C$_{12}$H$_{14}$N$_4$O$_3$ [P-1] was studied in r²SCAN+SOC, where its valence spin splitting equals 0.00 meV, its valence spin splitting coefficient α equals 0.00 eV Å, its conduction spin splitting equals 0.00 meV and its conduction spin splitting coefficient α equals 0.00 eV Å.
Ba$_2$CaAl$_2$P$_4$ [C2/m] was studied in r²SCAN+SOC, where its valence spin splitting equals 0.00 meV, its valence spin splitting coefficient α equals 0.00 eV Å, its conduction spin splitting equals 0.00 meV and its conduction spin splitting coefficient α equals 0.00 eV Å.
Within r²SCAN+SOC, NaTlBa2Br6 [R3] is found to have a valence spin splitting of 20 meV, a valence spin splitting coefficient α of 0.09 eV Å, a conduction spin splitting of 11 meV and a conduction spin splitting coefficient α of 0.15 eV Å.
Within r²SCAN+SOC, FrRbS2 [Imm2] is found to have a valence spin splitting of 5 meV, a valence spin splitting coefficient α of 0.15 eV Å and a conduction spin splitting of 28 meV.
Within r²SCAN+SOC, CaBiAlO$_4$ [Cmcm] is found to have a valence spin splitting of 0.00 meV, a valence spin splitting coefficient α of 0.00 eV Å, a conduction spin splitting of 0.00 meV and a conduction spin splitting coefficient α of 0.00 eV Å.
Fr4Ca3H10 [I4/mmm] was studied in r²SCAN+SOC, where its valence spin splitting equals 0.00 meV, its valence spin splitting coefficient α equals 0.00 eV Å, its conduction spin splitting equals 0.00 meV and its conduction spin splitting coefficient α equals 0.00 eV Å.
Within r²SCAN+SOC, Sr$_4$N$_2$Te [Cmcm] is found to have a valence spin splitting of 0.00 meV, a valence spin splitting coefficient α of 0.00 eV Å, a conduction spin splitting of 0.00 meV and a conduction spin splitting coefficient α of 0.00 eV Å.
C$_7$H$_7$NO$_5$U [P-1] was studied in r²SCAN+SOC, where its valence spin splitting equals 0.00 meV, its valence spin splitting coefficient α equals 0.00 eV Å, its conduction spin splitting equals 0.00 meV and its conduction spin splitting coefficient α equals 0.00 eV Å.
sodium bromate [P2$_1$3] was studied in r²SCAN+SOC, where its valence spin splitting equals 4 meV and its conduction spin splitting equals 42 meV.
Within r²SCAN+SOC, UO2(OH)2 [Pbca] is found to have a valence spin splitting of 0.00 meV, a valence spin splitting coefficient α of 0.00 eV Å, a conduction spin splitting of 0.00 meV and a conduction spin splitting coefficient α of 0.00 eV Å.
C$_9$H$_{11}$NO$_3$S [P-1] was studied in r²SCAN+SOC, where its valence spin splitting equals 0.00 meV, its valence spin splitting coefficient α equals 0.00 eV Å, its conduction spin splitting equals 0.00 meV and its conduction spin splitting coefficient α equals 0.00 eV Å.
Within r²SCAN+SOC, CsRbBe$_2$Br$_6$ [C2/c] is found to have a valence spin splitting of 0.00 meV, a valence spin splitting coefficient α of 0.00 eV Å, a conduction spin splitting of 0.00 meV and a conduction spin splitting coefficient α of 0.00 eV Å.
Within r²SCAN+SOC, zinc indium sulfide [R3m] is found to have a valence spin splitting of 0.00 meV and a conduction spin splitting of 0.00 meV.
Within r²SCAN+SOC, KAu(N$_3$)$_4$ [C2/c] is found to have a valence spin splitting of 0.00 meV, a valence spin splitting coefficient α of 0.00 eV Å, a conduction spin splitting of 0.00 meV and a conduction spin splitting coefficient α of 0.00 eV Å.
Within r²SCAN+SOC, Ca$_2$In$_2$S$_5$ [P-3m1] is found to have a valence spin splitting of 0.00 meV, a valence spin splitting coefficient α of 0.00 eV Å, a conduction spin splitting of 0.00 meV and a conduction spin splitting coefficient α of 0.00 eV Å.
SrSn$_2$Se$_3$ [Immm] was studied in r²SCAN+SOC, where its valence spin splitting equals 0.00 meV, its valence spin splitting coefficient α equals 0.00 eV Å, its conduction spin splitting equals 0.00 meV and its conduction spin splitting coefficient α equals 0.00 eV Å.